Computed values

diffusion of the pair of substitutional Si and a vacancy on Hf sites along the (100) twin boundary in monoclinic HfO2, defect charge -4 by PBEsol (remark: the same calculation in r2SCAN missed its lab check; no finite-size charge correction) -> barrier height for diffusive migration along [010] 3.94 eV, barrier height for diffusive migration along [001] 3.75 eV, minimum migration barrier over directions, relative to the bulk value -0.21 eV
fully H-covered Si(111) surface (one terminal H per first-layer Si), band of the C-C stretch of CH3 bonded to C (mixed with the N-C stretch of CH2 bonded to C and N; the lower in wavenumber of 2 such; 3 modes per cell) at the reacting site after the step Si-H* + Hf(NEtMe)4 → Si-Hf(NEtMe)3* + HNEtMe, slab model with a cell area of 1.2 nm² by rev-vdW-DF2 (remark: the product may have lower forms) -> harmonic freq. (intensity-weighted avg.) 869 cm-1
α-cristobalite SiO2(101) with 4.9 single silanols per nm², band of the Mo-O stretch of O bonded to Mo (the higher in wavenumber of 2 such; one mode per cell) at the reacting site after the step O-SiMe3* + MoO2Cl2 → O-MoO2Cl* + SiMe3Cl (earlier: SiMe3(NMe2) binds at O-H and loses NMe2 as HNMe2), 1.6 nm² cell by PBEsol (remark: not checked against measurements; the product may have lower forms; rough, from few k-points) -> absolute IR intensity A per cell (E ∥ surface, both directions summed) 30 km/mol
the reaction ScI3(g) + 5/4 Si2H6(g) → ScSi(s) + 3/2 SiI2(g) + 15/4 H2(g) by ωB97M-V with measured sublimation enthalpies and rev-vdW-DF2's formation energy of the solid (remark: this method missed its lab check) -> ΔH_298K for the reaction 1.77 eV
β-Ga2O3 in C2/m, No. 12, S_O-V_O associate, 3-fold Ga-coordinated O site (mean distance 1.91 Å) and 4-fold Ga-coordinated O site (mean distance 2.01 Å), total magnetic moment 1 μB for q = +3 and 0 μB for q = +2 by HSE06 (remark: one charge is never the lowest (negative U); the same atoms are lower as another defect; the pair isn't bound at some charges; the host also self-traps holes; such energies were too low in their lab check) -> optical ionization energy (vertical) for hole detrapping from charge +3 1.86 eV
hafnium zirconium oxide (HfZrO4) in Pc, No. 7, La_Hf-V_O associate, polar orthorhombic phase, Hf and Zr in alternate (001) planes, charge -2, spin 1/2, on the O site with 2 Hf and 1 Zr at a mean 2.11 Å, about C1 symmetry, nucleus: O with 2 Hf at 2.06 to 2.16 Å and 1 Zr at 2.12 Å, 4.78 Å from the atom with the most spin by HSE06 -> smallest-magnitude principal value of the ¹⁷O hyperfine tensor -5.69 MHz, ¹⁷O HFC principal value Aii (second largest in magnitude) -6.09 MHz, principal component of A(¹⁷O) with the largest absolute value -12.0 MHz, core-polarization contribution to the ¹⁷O isotropic hyperfine coupling constant 1.03 MHz
Al diffusion along the Σ13 (320)[001] symmetric tilt grain boundary in fcc Cu by RPBE (remark: the same calculation in r2SCAN missed its lab check) -> excess energy of Al on a substitutional site over the most favorable Al configuration there 0.00 eV, ΔE(Al_Cu–V_Cu) vs. the lowest-energy Al configuration there 0.19 eV, Al interstitial(cy) energy relative to the Al ground-state configuration there 0.26 eV
(0001) surface of β-Si3N4 with OH and NH coverages of 6.0 and 6.0 nm⁻², surface O atom (bonded to Si, and to Zr of the adsorbate; accepting 2 H bonds from N; level with the adsorbate-free surface's top heavy atom) beside reacted Zr(NMe2)4 (turned into C8H25N4Zr (with H from the slab, on O)), adsorbed at a surface density of 0.67 × 10¹⁴ per cm² by r²SCAN on r²SCAN+rVV10 geometries (remark: the surface is metastable, as it has a lower form; other products may be lower) -> ground-state q_Bader(O) -1.54 e, Bader charge of O with the core hole (hole charge included) -0.90 e
slab of Ge(110) whose top-layer atoms are each capped with one H, etch step (*Ge)(*GeH)2GeBr + H2O(g) → (*Ge)(*GeH)GeBr(OH) + *GeH2 (H2O breaking the Ge-Ge chain bond), lateral cell size: 1.36 nm² by HSE06-D3(BJ)//r²SCAN+rVV10 (remark: r2SCAN+rVV10 missed its lab check on barriers) -> activation energy from the adsorbed state 2.74 eV, relative TS energy (separated reactants = 0) 2.53 eV, Ea (reverse) 1.10 eV
Si0.5Ge0.5(100)-(2×1):H, one H per dimer atom, with an added O areal density of 13.1 nm⁻², recoil ejection of Si(OH)2 from the surface, COM kick to Si(OH)2 along the outward normal, 2 Si-O bonds to slab, group's Si at depth 1.80 Å from topmost atom, A_cell = 1.22 nm², T = 0 K by r²SCAN+rVV10 on r²SCAN geometries (remark: not checked against measurements) -> unrelaxed binding energy of Si(OH)2 (cost of removal as a neutral unit, all atoms fixed) 9.96 eV
CH3CH2I adsorbed on Ir(111) precovered with 3.1 acac per nm², 1.61 nm² cell, acac: acetylacetonate by rev-vdW-DF2 (remark: this method missed its lab check on clean surfaces; the layer has a lower arrangement that the search missed; the search may have missed a lower arrangement of the layer; the clean surface's cell may differ in width; it binds differently on the clean surface) -> adsorption energy penalty vs. the clean surface (positive = weaker binding) 0.79 eV
rock salt GaN with Mg on 18.8% of the cation sites and compensating vacancies on 6.25% of the N sites, stress-free, one quasi-random Ga39Mg9N45 cell by r²SCAN+rVV10 -> Bader charge of Ga (average) 1.68 e, Bader charge of Mg (average) 1.72 e, Bader charge of N (average) -1.80 e